Compound, Space group, Functional, Remark, Electron effective mass [m_e]
Mg₃HfZrTiN₆, "C2, monoclinic", GGA-PBEsol, doubtful, 0.37